{"formula": "clean α-Al₂O₃(0001) surface", "case": "surface Al atom (bonded to 3 O, and to O of the adsorbate; 0.3 Å above the adsorbate-free surface's top heavy atom) beside intact adsorbed CO2, surface concentration Γ = 0.73 nm⁻²", "xc": "PBEsol ΔSCF on r2SCAN+rVV10 geometries", "ΔEB(Al 2p3/2) relative to the substrate line [eV]": 0.50}